Calculated properties

[HSE06 hybrid DFT] interstitial carbon near the 4H-SiC(1-100)/SiO2 interface, defect bonded to 1 O and 1 Si at q = +2 and to 1 O and 2 Si at q = -2, located in amorphous SiO2 5.1 Å from interface 2 (remark: one site in one model; one charge is only metastable; includes a wider rearrangement of the stack; its depth differs with its charge; this method missed its lab check; includes rebonding): optical charge-transition level from charge -1 to 0, relative to the 4H-SiC VBM = 1.42 eV, relaxation energy after the vertical transition from charge -1 to 0 = 2.21 eV, 1D configuration coordinate offset ΔQ, charge states 0/-1 = 15.7 amu^½ Å